compound & space group & theory & lowest optical phonon at the zone centre (negative if imaginary) [cm⁻¹] \\
\hline
Mo5Ag & No. 12 & PET-MAD-S 1.6 (machine-learned potential) & 120.6 \\